At the HSE06 level, ZnBeS2 [F-43m] shows a calculated band gap of 3.7 eV.